SrMg2Sb2 (space group P-3m1) | DFT-r2SCAN | net magnetization 0.00 μB/atom
trigonal TlSc$_{2}$PS$_{2}$ (space group P-3m1, trigonal) | rev-vdW-DF2 | net magnetization 0.00 μB/atom
tetragonal CaPd$_{6}$Pb (space group P4/mmm, tetragonal) | DFT-r2SCAN | net magnetization 0.00 μB/atom
KCu(OH)2 (space group P21/c) | r2SCAN+rVV10 | net magnetization 0.00 μB/atom
tetragonal KMgP (space group P4/nmm, tetragonal) | r2SCAN+rVV10 | net magnetization 0.00 μB/atom
hexagonal Hf$_{3}$Ti$_{2}$Sn$_{3}$ (space group P6$_{3}$/mcm, hexagonal) | DFT-r2SCAN | net magnetization 0.00 μB/atom
hexagonal ThIr$_{3}$B$_{2}$ (space group P6/mmm, hexagonal) | DFT (LDA) | net magnetization 0.00 μB/atom
cubic LuAuBi (space group F-43m, cubic) | r2SCAN+rVV10 | net magnetization 0.00 μB/atom
WMoB6 (space group R3m) | DFT-r2SCAN | net magnetization 0.00 μB/atom
tetragonal K$_{3}$Na$_{2}$AlO$_{4}$ (space group P4$_{2}$/nnm, tetragonal) | DFT-PBE | net magnetization 0.00 μB/atom
LiPaO3 (space group Immm) | r2SCAN+rVV10 | net magnetization 0.00 μB/atom
orthorhombic CaAg$_{2}$ (space group Imma, orthorhombic) | DFT-r2SCAN | net magnetization 0.00 μB/atom
tetragonal BiTh$_{2}$N$_{2}$ (space group I4/mmm, tetragonal) | DFT-PBE | net magnetization 0.00 μB/atom
hexagonal BaAu (space group P6$_{3}$/mmc, hexagonal) | DFT-PBE | net magnetization 0.00 μB/atom
tetragonal CuAlHfSe$_{4}$ (space group I-4, tetragonal) | DFT-r2SCAN | net magnetization 0.00 μB/atom
PbYF7 (space group P21) | DFT-r2SCAN | net magnetization 0.00 μB/atom
orthorhombic LaGaGeO$_{5}$ (space group Pbam, orthorhombic) | DFT-r2SCAN | net magnetization 0.00 μB/atom
NiAs-type magnesium selenide | r2SCAN+rVV10 | net magnetization 0.00 μB/atom
orthorhombic cesium zirconate (Cs$_{2}$ZrO$_{3}$) (space group Cmc2$_{1}$, orthorhombic) | DFT-r2SCAN | net magnetization 0.00 μB/atom
thiogallate-type cadmium aluminum selenide | r2SCAN+rVV10 | net magnetization 0.00 μB/atom
monoclinic PbTi$_{2}$SnO$_{6}$ (space group C2/m, monoclinic) | r2SCAN+rVV10 | net magnetization 0.00 μB/atom
L12 Pt3In (space group Pm-3m) | DFT-PBE | net magnetization 0.00 μB/atom
tetragonal Sc$_{2}$Ru (space group I4/mmm, tetragonal) | DFT-PBE | net magnetization 0.00 μB/atom
rhombohedral Pb$_{3}$(AsO$_{4}$)Br$_{3}$ (space group R3m, rhombohedral) | HSE06+D3 | net magnetization 0.00 μB/atom